Simulation summary

Q: What does DFT-r2SCAN give for one carbon atom per cell adsorbed on Os2Al3-type Ru2Al3(110) (155 Å² surface supercell)?
A: The mean interatomic distance of bonded Ru–C pairs linking added atoms and substrate is 1.84 Å.

Q: What does DFT-r2SCAN give for hcp Ru(0001) with one adsorbed C atom per cell (101 Å² surface cell)?
A: The mean interatomic distance of bonded Ru–C pairs linking added atoms and substrate is 1.92 Å.